Calculated properties

1. amorphous In-Ga-Zn oxide (In:Ga:Zn = 3:1:2), Ga atom (bonded to 4 O; 3.46 Å from the defect) at interstitial H (charge -1; as H on metal; nearest metals In at 1.8 Å, In at 2.1 Å, Zn at 2.6 Å, Ga at 3.1 Å and In at 3.2 Å): r2SCAN (remark: not checked against measurements; a learned potential made the glass; usually not the lowest form at this charge; without the cell's charged background, about 0.2 eV higher per unit of positive charge; with the core hole its sign may differ) initial-state Ga 1s core-level binding energy shift relative to the Ga average in the defect-free film -0.17 eV, initial-state Ga 1s core-level shift (CLS) from the same atom's binding energy in the pristine structure 0.03 eV
2. N-doped tetragonal (P42/nmc) Hf₀.₅Zr₀.₅O₂ with N on 3.12% of anion sites and charge-compensating O vacancies on 1.56% of O sites, fully relaxed Hf₁₆Zr₁₆O₆₁N₂ supercell, one special quasi-random structure: HSE06 (remark: the same calculation in r2SCAN+rVV10 missed its lab check) mean static k value at fixed strain 49.8, lowest principal static dielectric constant at constant strain 20.1, intermediate principal static κ at fixed strain 52.8, largest principal static dielectric constant at fixed strain 76.6
3. amorphous In-Ga-Zn-O (In:Ga:Zn = 1:3:2), O atom (neighbours Zn at 1.99 Å (which has 4 O), Zn at 2.03 Å (4 O), Zn at 2.05 Å (4 O), In at 2.11 Å (5 O)), undefected host, quenched structure no. 5: HSE06 ΔSCF on r2SCAN geometries (remark: not checked against measurements; a learned potential made the glass) ΔBE(O 1s) relative to the O mean in the defect-free film -0.32 eV
4. clean (100) surface of silicon with p(2×2) ordering of buckled dimers, Mo atom (in ClMoO2; bonded to 2 O and Cl, and to Si of the surface) of the adsorbed product of the step MoO2Cl2 → MoO2Cl* + Cl*, adsorption density 0.85 nm⁻²: r2SCAN ΔSCF on r2SCAN+rVV10 geometries (remark: not checked against measurements; the product may have lower forms; less sure, as electrons probably drifted into a level that the hole pulls down; about the mean of a spin-split line; less sure for a transition metal in a compound) Mo 3d5/2 XPS chemical shift vs. Mo bonded to 2 O and 2 Cl in MoO₂Cl₂ vapor -4.79 eV, Mo 3d5/2 XPS shift, final-state part (ref. Mo bonded to 2 O and 2 Cl in MoO₂Cl₂ gas) -3.34 eV
5. amorphous In-Ga-Zn oxide (In:Ga:Zn = 4:1:1), In atom (neighbours O at 2.13, 2.17, 2.17, 2.22, 2.24 and 2.38 Å; nearest metal Zn at 2.80 Å; 3.72 Å from the defect) at an O vacancy holding one H (charge 0; as H on metal; the missing O was bonded to 3 In and 1 Zn; nearest metals Zn at 1.6 Å, In at 2.1 Å, In at 2.2 Å, In at 3.6 Å and In at 3.6 Å): LAK on r2SCAN geometries (remark: not checked against measurements; a learned potential made the glass; the isotropic part lacks core polarization; this form is never the stable one in HSE06) isotropic part of the ¹¹⁵In hyperfine tensor 55.9 MHz, principal ¹¹⁵In hyperfine coupling constant of least magnitude 53.2 MHz, A_mid(¹¹⁵In) (hyperfine principal value of intermediate magnitude) 53.6 MHz, ¹¹⁵In hyperfine interaction along the principal axis of strongest coupling 61.0 MHz
6. pristine surface of amorphous InGaZnO₄, Ga atom (bonded to 3 C, and to O of the surface) of intact adsorbed GaMe3, adsorption density 0.86 nm⁻²: PBEsol ΔSCF on r2SCAN+rVV10 geometries (remark: its lab check passed, but had no case like this; one small patch, and a learned potential made the glass; at best metastable, as a reacted form is lower) Ga 2p3/2 relative binding energy (substrate line set to zero) -0.68 eV
7. the reaction Ni(acac)2* + H* → Ni(acac)* + Hacac* on Ni(111), Hacac: acetylacetone (enol), acac: acetylacetonate: r2SCAN+rVV10//rev-vdW-DF2 (remark: the same calculation in rev-vdW-DF2 missed its lab check; its magnetic state may differ from rev-vdW-DF2's; close to its periodic image, so may depend on the cell's size; the saddle is only one stage's, and another may be higher; DFT didn't follow the whole path) transition-state energy relative to the separately adsorbed reactants 1.28 eV
8. CH₃CH₂C(O)CHCCHC* + O* -> CH₃CHC(O)CHCCHC* + OH* on Ru (0001): optB88-vdW//rev-vdW-DF2 (remark: the same calculation in rev-vdW-DF2 missed its lab check; the barrier may be too low, as DFT didn't follow the whole path) transition-state energy relative to the separately adsorbed reactants 1.25 eV
9. m-Hf₀.₅Zr₀.₅O₂ (space group P21/c) with substitutional La at 12.5% and Ce at 6.25% of cation sites plus charge-compensating vacancies at 3.12% of O sites, fully relaxed Hf₁₃Zr₁₃La₄Ce₂O₆₂ supercell, one special quasi-random structure: HSE06 (remark: not checked against measurements) shortest axis of the pseudocubic unit cell 5.236 angstrom, length of the middle pseudocubic axis 5.265 angstrom, longest pseudocubic lattice parameter 5.373 angstrom
10. Ti substituting for Ga at the 180° domain wall on (10-10) in wurtzite GaN, IDB* zigzag wall, q = +1, 99 Å² of wall per defect: PBEsol on r2SCAN+rVV10 geometries (remark: not checked against measurements; uncorrected for its images' field, which can attract the wall) defect–wall interaction energy, with attraction counted as positive 0.140 eV, abs(ΔE) between the two domains 0.000 eV
11. α-aluminum oxide in No. 167, Cuᵢ, charge +3, spin 1, about S6 symmetry, nucleus: Al with 6 O at 1.80 to 1.98 Å, 2.28 Å from the atom with the most spin, mean of 2 alike: PBEsol on HSE06 geometries ²⁷Al quadrupolar coupling constant -0.98 MHz, integrated spin magnetization in the atom's Voronoi volume -0.004 electrons
12. α-quartz SiO2(0001) with 9.7 geminal silanols per nm², etch step (*O)2SiF2 + HF(g) + H2O(g) → (*O)SiF3 + *OH + H2O(g) (HF breaking the Si-O back bond, with H2O as the proton's relay), 1.44 nm² cell: r2SCAN+rVV10 (remark: the saddle covers only a later part of the step) zero-point vibrational energy correction to the barrier from the adsorbed state 0.05 eV, zero-point correction to the apparent activation barrier, measured from the separated reactants 0.23 eV
13. neutral Zn atom interacting with a neutral Cd atom in vacuum, lowest state found, impact parameter b = 0, vs. E_cm: scalar-relativistic r2SCAN (remark: not checked against measurements) minimum internuclear distance at a collision energy of 1000 eV 0.623 angstrom, minimum internuclear distance at a collision energy of 3000 eV 0.4513 angstrom
14. dissociative electron ionisation of an isolated SnCl(NH₂)₃ molecule into Sn(NH₂)₃⁺, atomic chlorine and 2 outgoing electrons: PBE0-D3(BJ)//ωB97X-D3(BJ) (remark: not checked against measurements; a structure keeps a stray imaginary mode) E_th (thermochemical, 0 K) 10.47 eV
15. Mo(111) slab with a CO adsorbate layer, surface cell area 1.2 nm²: optB88-vdW//rev-vdW-DF2 E_ads per adsorbate at 0.8 nm⁻² (average, negative = bound) -1.92 eV, E_ads per adsorbate at 3.3 nm⁻² (average, negative = bound) -2.08 eV, E_ads per adsorbate at 5.8 nm⁻² (average, negative = bound) -2.10 eV, E_ads per adsorbate at 7.5 nm⁻² (average, negative = bound) -2.01 eV, E_ads per adsorbate at 9.2 nm⁻² (average, negative = bound) -1.91 eV, E_ads per adsorbate at 11.6 nm⁻² (average, negative = bound) -1.71 eV
16. cyclo[CH(O)CHCHCHCH](ads) → CHCHCHCHCHO(ads) on Cu(111): RPBE//rev-vdW-DF2 activation energy from the adsorbed reactant 0.76 eV
17. gas-phase reaction P(CF3)3 → P(CF3)2 + CF3: PBE0-D3(BJ) bond dissociation enthalpy, ΔH_298 270.4 kJ mol⁻¹, reaction entropy at a temperature of 298 K and a pressure of 1 bar 200 J/(mol K)
18. a free-standing (-111) film of 5 cation layers cut from monoclinic (P21/c) Hf0.5Zr0.5O2, Hf and Zr in alternate planes, with 1 H2O taken up on each face per 44 Å² cell: one-shot HSE06 on r2SCAN+rVV10 orbitals and geometries (remark: the same calculation in r2SCAN+rVV10 missed its lab check) surface energy per unit area (mean of both faces, relative to the crystal and free H2O at 0 K) 0.61 J/m^2, average adsorption energy E_ads per H₂O molecule, referenced to the clean slab (negative if favourable) -1.290 eV
19. a-Si₃N₄ with 4.3 NH₂/nm² and 4.3 NH/nm², reaction [C5H8O2]H* + RuO4 → [C5H8O2]ORuO2(OH)* at a full inhibitor layer of pivalic acid (bound by tBuCOOH + NH2* → C5H9O2* + NH3; 3.4 per nm²), less one molecule per cell,, 1.16 nm² supercell: r2SCAN+rVV10 (remark: an unconfirmed saddle; one patch of a glass that a learned potential made; the slab has a lower form) H–O distance of the forming or breaking bond in the activated complex 1.13 angstrom, C–O distance of the forming or breaking bond in the activated complex 2.36 angstrom, C–H distance of the forming or breaking bond in the activated complex 1.45 angstrom
20. dysprosia (Dy₂O₃) in No. 206, Sb(Dy), site 8a, first coordination shell 6 × O, average site–O distance 2.28 Å: HSE06 minimum Sb–O interatomic distance in charge state +2 2.01 angstrom, antimony displacement from the lattice site in the +2 charge state 0.00 angstrom, minimum Sb–O interatomic distance in charge state 0 2.09 angstrom, antimony displacement from the lattice site in the 0 charge state 0.07 angstrom, minimum Sb–O interatomic distance in charge state -2 2.23 angstrom, antimony displacement from the lattice site in the -2 charge state 0.83 angstrom
21. reaction 1/2 [RhCl(CO)2]2(g) + 1/2 HCOOH(g) → Rh(s) + 1/2 CO2(g) + 2 CO(g) + HCl(g): rev-vdW-DF2 (remark: this method missed its lab check, putting depositions too far uphill) ZPE-uncorrected reaction energy (electronic energies only) 1.60 eV, free energy change of the reaction at 200 °C, 1 bar of each gas -0.22 eV, free energy change of the reaction at 300 °C, 1 bar of each gas -0.56 eV, free energy change of the reaction at 400 °C, 1 bar of each gas -0.89 eV
22. Ir(acac)2* → Ir(CH₃C(O)CC(CH₃)O)(acac)* + H* on Ir(211), acac: acetylacetonate: rev-vdW-DF2 (remark: this method puts whole depositions too far uphill) Δ_rE for separately adsorbed species -0.57 eV
23. Br⁻ + AlI₂⁺ ion-pair channel of gas-phase AlBrI₂ under electron impact: ωB97M-V//ωB97X-D3(BJ) (remark: not checked against measurements) E_th (thermochemical, 0 K) 8.01 eV
24. first transition state for Si–O bond cleavage in Si(OSiH₃)(OH)₂-OSiH₃ (SiO₂ cluster model) by HF in water, 6 further explicit waters, etchant at 1 mol/L, associative path; at this point: Si-F forms: ωB97M-V/SMD//B3LYP-D4 Si-O Wiberg bond order (bond to the leaving group) 0.72, IAO-derived charge of the silicon center 1.91 e, IAO charge on the leaving O -1.01 e, Wiberg bond order (WBO) of the forming silicon–fluorine bond 0.17
25. gas-phase reaction Sr(NMe2)2 → Sr(NMe2) + NMe2: PBE0-D3(BJ) Sr-N bond length to the leaving ligand in the reactant 2.279 angstrom, total Mayer-Wiberg bond order to the leaving ligand 0.34, relaxed stretching force constant of the bond being broken 159 N/m, Bader charge of the leaving ligand in the reactant -0.78 e, vertical electronic dissociation energy (unrelaxed fragments) 241 kJ mol⁻¹
26. amorphous HfO2 with 6.7 OH per nm², reaction O-H* + MoO2Cl2 → O-MoO2Cl* + HCl at a full inhibitor layer of trimethoxy(propyl)silane (bound by Si(nPr)(OMe)3 + H* → SiC5H13O2* + CH4O; 2.5 per nm²), less one molecule per cell,, 1.19 nm² cell: rev-vdW-DF2//r2SCAN+rVV10 (remark: not checked against measurements; one patch of a glass that a learned potential made; the separated products may be too high) reaction energy including product desorption, relative to the separated reactants -0.55 eV
27. amorphous In-Ga-Zn-O (In:Ga:Zn = 2:2:1), O atom (bonded to 3 In and 1 Ga; 2.94 Å from the defect) at interstitial H (charge -1; as a hydroxyl; nearest metals In at 2.6 Å, In at 2.8 Å, In at 2.9 Å, Ga at 3.0 Å and In at 3.1 Å): LAK on r2SCAN geometries (remark: such values missed their lab check; a learned potential made the glass; the structure isn't a minimum in HSE06; metals trap two of the electrons, and in HSE06 such forms are almost never as stable as charge +1; includes a lasting rearrangement of the glass) ¹⁷O quadrupolar coupling constant C_Q 1.37 MHz
28. gaseous GaHI2, name: hydridodiiodogallium: binary-encounter-Bethe (BEB) theory on Hartree-Fock orbitals with an ωB97M-V threshold (remark: not checked against measurements) 70 eV total electron ionisation (EI) cross-section 13.3 Å², 100 eV total electron ionisation (EI) cross-section 12.3 Å², 200 eV total electron ionisation (EI) cross-section 9.11 Å², 500 eV total electron ionisation (EI) cross-section 5.21 Å², 1000 eV total electron ionisation (EI) cross-section 3.16 Å²
29. La1 Pd1 Sn2 in No. 63, r²SCAN geometry, a < c < b setting: r2SCAN+SOC + Boltzmann transport with a constant mean free path (remark: the same calculation in r2SCAN missed its lab check; a component's sign depends on the scattering that is assumed; so anisotropic that a polycrystal's value can lie far from the mean) ordinary low-field Hall coefficient R_H for B ∥ a at 295 K (negative for electrons) 7.69 ×10⁻¹⁰ m³/C, ordinary Hall coefficient for B ∥ b and ω_cτ ≪ 1 at 295 K (R_H < 0 for electrons) 1.58 ×10⁻¹⁰ m³/C, ordinary Hall coefficient R_0 in the low-field limit (T = 295 K, H ∥ c, negative for electrons) -0.172 ×10⁻¹⁰ m³/C, direction-averaged initial slope dρ_H/dB of the ordinary Hall resistivity at 295 K (negative if electron-like) 3.03 ×10⁻¹⁰ m³/C
30. the reaction TiI4* + AlCl2* → AlCl2I* + TiI3* on Al-terminated Al3Ti(110): RPBE//rev-vdW-DF2 transition-state energy relative to the separately adsorbed reactants 0.42 eV
31. anatase TiO2 in I41/amd, interstitial Li: HSE06 + a hydrogenic model with r2SCAN's band mass (remark: a lower state may be missing; the host's gap is unsure; this method missed its lab check) donor level (+1/0) above E_v 3.68 eV, donor level (+1/0) below E_c 0.00 eV
32. an isolated pair of neutral H and Rh atoms, lowest electronic state found, spin-unrestricted: scalar-relativistic r2SCAN net number of unpaired electrons at 0.6 Å 2, net number of unpaired electrons at 0.7 Å 2, net number of unpaired electrons at 0.8 Å 2, net number of unpaired electrons at 0.9 Å 2, net number of unpaired electrons at 1 Å 2, net number of unpaired electrons at 1.1 Å 2